Calculated properties

compound & case & method & remark & result \\
\hline
amorphous In-Ga-Zn oxide (In:Ga:Zn = 4:1:1) & O atom (neighbours Ga at 1.85 Å (which has 4 O), Zn at 1.92 Å (5 O), In at 2.17 Å (6 O)), defect-free, quenched sample 6, 1 eV broadening, energy scale calibrated to ZnO's measured peak & r2SCAN with a full core hole & not checked against measurements; a learned potential made the glass & absolute height of the 1st of 3 peaks in the oxygen K-edge absorption spectrum 1.23 Mb; maximum cross-section σ$_{max}$ of O K-edge absorption peak 2 of 3 0.78 Mb; O K-edge NEXAFS cross section at the 3rd of 3 maxima 0.39 Mb \\
gaseous SiHClBrI & name: bromochloroiodosilane & G0W0@ωB97X-D3(BJ)//ωB97X-D3(BJ) & - & binding energy of occupied level 7, counted from the highest, with levels of like energy grouped 17.8 eV \\